Computed values

Within GGA-PBEsol, Sb substituting for Te (next to 3 Cd and 1 Zn) in CdZn3Se2Te2 [P3m1] (12.5% Sb) (remark: doubtful: the moment doesn't fit the electron count, so bands are partly filled on this k-mesh) is found to have a cell spin magnetic moment of 0.667 μ_B and a maximum spin magnetic moment on a single atom of 0.153 μ_B. The (1 0 0) surface of MgAgZn2 [I-4m2] (4.1 Å slab) was studied in HSE (remark: doubtful: it includes the strain energy of another functional's geometry), where its surface energy per unit area equals 0.80 J/m2.